Computed values

single Ca atom on freestanding monolayer h-BN with a single B vacancy whose 3 rim atoms are exchanged for O, adatom at its binding site; r2SCAN+rVV10; Bader charge of Ca: 0.35 e; Hirshfeld moment of Ca: 0.00 μB; net spin moment: 0 μB; shortest Ca-O distance: 2.51 Å